DFT results

Crystal  System  Theory  Remark  Defect-induced initial-state Ge 2p CLS of a single atom at 0.0 Å from the centre of the defect [eV]  Defect-induced initial-state Si 2p CLS of a single atom at 2.3 Å from the centre of the defect [eV]  Defect-induced Si 2p BE shift without final-state effects (mean of 2 atoms 2.4 Å from the defect center) [eV]  Defect-induced initial-state O 1s CLS of a single atom at 3.0 Å from the centre of the defect [eV]  Defect-induced O 1s BE shift without final-state effects (mean of 2 atoms 3.3 Å from the defect center) [eV]  Defect-induced initial-state O 1s CLS of a single atom at 3.6 Å from the centre of the defect [eV]
SiO2/relaxed Si0.75Ge0.25(001)  Ge dangling bond (backed by three Si) (charge 0; spin moment 1 μB; 0.6 Å into the Si0.75Ge0.25 from the interface; nearest its centre are Ge at 0.0 Å, Si at 2.3 Å and Si at 2.4 Å) in a stack  PBEsol on HSE06 geometries  atoms' shifts narrowly missed their lab check; one small model of the interface; the alloy is an ordered stand-in  0.03  0.01  -0.01  0.04  0.01  0.00